{"compound": "Ni3GeSi", "space_group": "P-6m2", "system": "(11-20)-oriented surface, 9.5 Å thick", "method": "DFT-HSE06", "DOS near EF (about ±0.2 eV) [states/eV per atom]": 0.393}
{"compound": "V5RhPt4", "space_group": "P4/mmm", "system": "(110) surface, 7.6 Å film", "method": "DFT-r2SCAN", "DOS near EF (about ±0.2 eV) [states/eV per atom]": 1.228}